## amorphous InGaZnO4, In atom (neighbours O at 2.15, 2.18, 2.19, 2.28, 2.29 and 2.34 Å; nearest metal Ga at 3.28 Å; 4.48 Å from the defect) at an O vacancy holding two H (charge +1; as one H on metal and a hydroxyl; the missing O was bonded to 1 In and 2 Ga; nearest metals Ga at 2.0 Å, Ga at 2.2 Å, In at 2.3 Å, Zn at 2.9 Å and Zn at 3.0 Å)
LAK on r2SCAN geometries results
remark: a learned potential made the glass; it may ionize in a larger cell; this form is never the stable one in HSE06
s contribution to the local spin moment in the PAW sphere: 0.005 electrons
p spin population ρp inside the atom's PAW sphere: 0.000 electrons
local d spin magnetization in the PAW sphere: 0.000 electrons

## amorphous indium-gallium oxide (2:1 In:Ga), In atom (with a share of the trapped electrons; neighbours O at 2.07, 2.18, 2.27 and 2.62 Å; nearest metal In at 2.78 Å; 2.53 Å from the defect) at interstitial H (charge -1; as a hydroxyl; nearest metals Ga at 2.4 Å, In at 2.5 Å, Ga at 2.6 Å, In at 2.6 Å and In at 2.7 Å)
HSE06 on r2SCAN geometries results
remark: such values missed their lab check, which had only other elements; a learned potential made the glass; metals trap two of the electrons, and in HSE06 such forms are almost never as stable as charge +1
quadrupole coupling constant C_Q of ¹¹⁵In: -438 MHz
EFG asymmetry parameter η: 0.42

## tetragonal (P42/nmc) Hf0.5Zr0.5O2 with Sc on 6.25% of the cation sites and compensating vacancies on 1.56% of the O sites, clamped to the polar phase's (111) plane at 0% biaxial strain, in its own lowest orientation, one quasi-random Hf15Zr15Sc2O63 cell
LDA results
remark: not checked against measurements
mean optical dielectric constant: 5.37

## amorphous HfO2 with 6.7 OH per nm², reaction O-H* + HfCpCl3 → O-HfCl3* + CpH (HfCpCl3 = trichloro(cyclopentadienyl)hafnium) at a full inhibitor layer of (dimethylamino)trimethylsilane (bound by SiMe3(NMe2) + H* → SiC3H9* + C2H7N; 2.5 per nm²), 1.19 nm² cell, gas at 10 Pa
transition-state theory on optB88-vdW//r2SCAN+rVV10 results
remark: not checked against measurements; one patch of a glass that a learned potential made; with estimated vibrations
log10 of the site-normalized net reaction rate in s⁻¹ at 150 °C, with competing channels neglected: -10.8
log10 of the site-normalized net reaction rate in s⁻¹ at 250 °C, with competing channels neglected: -9.1
log10 of the site-normalized net reaction rate in s⁻¹ at 350 °C, with competing channels neglected: -8.0

## polar orthorhombic (Pca21) Hf0.5Zr0.5O2 with Ba on 6.25% of the cation sites and compensating vacancies on 3.12% of the O sites, Hf15Zr15Ba2O62 SQS (one configuration), (111) film, in-plane strain +2% biaxial, single domain, long axis labelled 1, polarization axis labelled 3 with its sense taken from the fluorite parent
LDA results
remark: not checked against measurements; the polar phase is strongly distorted; functionals disagree widely
e33: -1.53 C/m²

## (Mg, O)-codoped rock-salt GaN with 4.17% of the cations replaced by Mg and 4.17% of the anions by O, 0 GPa, Ga46Mg2N46O2 quasirandom supercell, single configuration
PBEsol results
remark: not checked against measurements
a-axis lattice constant: 4.224 angstrom

## Mo(N(CH3)2) adsorbed on Mo(321)
rev-vdW-DF2 results
shortest Mo_ads–Mo_surf distance: 2.44 angstrom
shortest interfacial N–Mo bond, adsorbate N to surface Mo: 2.18 angstrom
Mo-N bond length of the adsorbed species: 2.19 angstrom
C-N bond length of the adsorbed species: 1.47 angstrom

## interstitial Cl in amorphous In-Zn oxide (In:Zn = 2:1), at a site where it rests at charge -1 as a chloride ion, with Cl bonded to Zn at 2.41 Å, Zn at 2.56 Å, In at 2.70 Å, In at 2.72 Å, In at 2.97 Å, Fermi level at the conduction band minimum, against ½Cl2
HSE06 (relaxed in HSE06) results
remark: a learned potential made the glass; not checked against measurements; one site in one model
ΔEf (charge -1): -0.17 eV

## loss of a C atom from CCHCHCC* to the Rh(211) surface, leaving CCHCHC* + C*
RPBE//rev-vdW-DF2 results
activation energy from the adsorbed reactant: 1.40 eV

## gas-phase reaction Ga(NEt2) → Ga(NHEt) + C2H4
ωB97M-V//PBE0-D3(BJ) results
remark: not checked against measurements; a lower saddle may have been missed
single-step barrier height in enthalpy at 298 K: 277.5 kJ mol⁻¹
one-step activation free energy at 298 K and 1 bar: 275 kJ mol⁻¹
one-step activation free energy at 500 K and 1 bar: 274 kJ mol⁻¹
one-step activation free energy at 700 K and 1 bar: 274 kJ mol⁻¹

## amorphous indium-gallium oxide (1:1 In:Ga), O atom (bonded to 1 In and 3 Ga; 3.28 Å from the defect) at an O vacancy (charge +2; the missing O was bonded to 3 In and 1 Ga; nearest metals Ga at 2.0 Å, In at 2.3 Å, In at 2.5 Å, In at 2.7 Å and In at 3.3 Å)
HSE06 on r2SCAN geometries results
remark: such values missed their lab check; a learned potential made the glass
¹⁷O quadrupolar coupling constant C_Q: -2.83 MHz

## amorphous In-Zn oxide (In:Zn = 1:1), O atom (bonded to 3 In and 1 Zn; 3.87 Å from the defect) at interstitial H (charge -1; as a hydroxyl; nearest metals Zn at 2.4 Å, Zn at 2.5 Å, In at 2.5 Å, In at 2.6 Å and In at 2.7 Å)
r2SCAN results
remark: such values missed their lab check; a learned potential made the glass; it may ionize in a larger cell; metals trap two of the electrons, and in HSE06 such forms are almost never as stable as charge +1; includes a lasting rearrangement of the glass
¹⁷O quadrupolar coupling constant C_Q: 3.01 MHz
EFG asymmetry parameter η: 0.42

## MoOCl4 on a (2×1)-O overlayer at threefold hollows on W(110), θ_O = 1/2 ML, adsorbed without dissociation, 0.88/nm²
r2SCAN+rVV10 results
remark: partly dissociated, with a bond stretched by over 18%; at best metastable, as a reacted form is lower in r2SCAN+rVV10; a bond of the surface opens
closest bonding distance of adsorbate Mo to surface W: 2.77 angstrom
closest bonding distance of adsorbate Cl to surface W: 2.46 angstrom
closest bonding distance of adsorbate O to surface W: 2.04 angstrom
largest change in Mo-O bond length on adsorption: 0.304 angstrom
largest change in Mo-Cl bond length on adsorption: 0.300 angstrom

## polar o-phase (Pca21) HfO2 (001) film with 6 layers of metal ions and vacuum on both sides, polar axis c, 1×2 cell, with 2 × (OH⁻ added on the positive face and H⁺ added on the negative face), doped with 1 Al for Hf and 1 interstitial H per 52 Å² cell, dopants in the outermost cation layer at the polarization's negative face
r2SCAN+rVV10 results
remark: not checked against measurements; sensitive to the arrangement of H
doping-induced change in the vacuum level difference (positive polar surface minus negative polar surface): -1.19 eV

## one Rh interstitial in FSG (SiOF) with 7% F, defect charge 0, ensemble average over cells
PBEsol on r2SCAN geometries results
remark: not checked against measurements; the glass is a bond-switching model
Em (10 Å, from lowest-energy site): 0.96 eV

## an isolated pair of neutral Tc and Hf atoms, lowest electronic state found, positive if the Hf end is positive
scalar-relativistic r2SCAN results
μ at 0.8 Å separation: 0.81 D
μ at 0.9 Å separation: 1.18 D
μ at 1 Å separation: 1.49 D
μ at 1.1 Å separation: 1.58 D
μ at 1.2 Å separation: 1.33 D
μ at 1.3 Å separation: 0.82 D